DFT results

formula	space group	system	experiment	method	remark	magnetization M [μB/atom]
CoFe	#62	same cell size and shape as CoRh	unstrained CoFe (phase not stated): saturation moment per atom = 2.4 μB (293 K)	r2SCAN+rVV10	-	2.36
FeNiAs	#189	120° spin configuration	-	optB86b-vdW	-	0.00
TiAlV2Pd12	I4/mmm	-	-	r2SCAN-L	-	0.14
CoAg₃Cu₄	#25	-	-	DFT (PBEsol)	-	0.14
TiMnAs	P-62m	spins parallel	-	DFT (PBEsol)	-	0.13
MgFe₂B₂	#139	-	-	HISS	-	0.00
NdSe₃	#63	same cell size and shape as NdTe₃	-	HSE06+D3(BJ)	-	0.66
IrPtCo₆Si₄	#6	-	-	DFT (PBEsol)	-	0.19
V₂Mn₂FeAl	#63	-	-	DFT (PBEsol)	-	0.42
BaYb₂NiO₅	#71	-	-	r2SCAN meta-GGA	4f moments left out	0.22
CoPt₇	#225	opposite spins on successive (111) layers	-	DFT (PBEsol)	doubtful	0.00
Ca3CoO	Pm-3m	spins up-up-down	-	DFT (PBEsol)	-	0.07
Mn₂CP₂O₂	#12	-	-	rev-vdW-DF2	-	0.00
Ba4Fe	Pm-3m	-	-	DFT (PBEsol)	-	0.37
FePd₄Ni₄	#139	biaxially strained by +1.5% in the (110) plane	-	r2SCAN meta-GGA	-	0.84
half-Heusler ErNiSb	-	-	-	WC	-	0.94
Ba₂CuFeO₃S	#129	-3.6% equibiaxial strain in (100), other strain components zero	-	r2SCAN meta-GGA	-	0.61
RbCoSe₂	#15	-	-	DFT (PBEsol)	-	0.00
Cs₂KNiF₆	#225	-	-	r2SCAN meta-GGA	-	0.10
Fe3Pt12Al	P4/mmm	-	-	HISS	-	0.48
ReHfSe₄	#65	-	-	DFT-LDA	-	0.09
Pt₄Co₄Ga	#139	-	-	HSEsol	-	1.07
MnFe₂Co₃	#12	-	-	HISS	-	2.50
Mn2GeSe4	I-42m	-2.4% uniaxial strain along [001], other dimensions held	-	DFT (PBEsol)	-	0.00
TlCrF₆	#148	biaxially strained by -0.75% in the (0001) plane	-	DFT (PBEsol)	-	0.38
O	P42/mnm	-	-	r2SCAN+rVV10	-	1.00
MnAl	P4/mmm	spins parallel	-	HSE06 hybrid DFT	-	1.66
CeNiSi	#194	same cell size and shape as CeNiGe	-	HSE06 hybrid DFT	-	0.00
Fe₇Si	#139	-	-	BEEF-vdW	-	1.93
MnFe₂Pd₂Ni₇	#25	+3% equibiaxial strain in (001), other strain components zero	-	vdW-DF	-	1.21
eriochalcite (H₄CuO₂Cl₂)	-	under 5 GPa pressure	-	TASK	-	0.11
CuGa₄MnSe₈	#160	-	-	DFT (PBEsol)	-	0.25